{"formula": "hexagonal AlW2N", "sg": "P63/mmc", "xc": "GGA-PBE", "density of states within about 0.2 eV of the Fermi level [states/eV per atom]": 0.500}
{"formula": "trigonal Zn2SrSb2", "sg": "P-3m1", "xc": "PBE+D3(BJ)", "remark": "doubtful: it includes the strain energy of another functional's geometry", "energy of formation [eV/atom]": -0.5}
{"formula": "antifluorite PbMg2", "xc": "SCAN", "remark": "without LO-TO splitting", "top optical phonon [cm-1]": 208}
{"formula": "trigonal AlTi", "sg": "P-3m1", "xc": "PBE+SOC", "density of states within about 0.2 eV of the Fermi level [states/eV per atom]": 0.752, "mean Fermi velocity [10⁵ m/s]": 3.713}